MgLaScIn (F-43m) was studied in rev-vdW-DF2, where its DOS within ~0.2 eV of EF equals 0.824 states/eV per atom and its average electron speed at the Fermi level equals 2.590 10⁵ m/s.
Within HISS, trigonal Mn2OsC6As6 (P-31m) is found to have a magnetic moment per atom of 0.67 μB per atom.
Rb3YCl6 (R-3) was studied in r²SCAN+rVV10, where its theoretical minimum direct band gap equals 5.773 eV.
Within DFT-r2SCAN, tetragonal Pd5AuIn2 (I4/mmm) is found to have a phonon-limited basal-plane resistivity at 300 K of 10.20 μΩ cm, a phonon-induced electrical resistivity in the c direction at 300 K of 7.436 μΩ cm, an electron-phonon coupling strength λ of 0.162 and a 300 K electron mean free path of 19.02 nm.
Within DFT-r2SCAN, tetragonal Hf3ZrV4Ge4 (I4mm) is found to have an atomic volume of 16.5 Å³/atom.
Within mBJ, CsBe4As3 (P4/mmm) is found to have a theoretical minimum direct band gap of 1.372 eV.
Within DFT-PBEsol, TaAlB (Cmcm) (on the lattice of MoAlB) is found to have an intrinsic resistivity at 300 K of 13.6 μΩ cm.
Within r²SCAN+SOC, tetragonal NbAuAl2 (P4/mmm) (biaxially strained by -1% in the (100) plane) is found to have an atomic volume of 15.9 Å³/atom.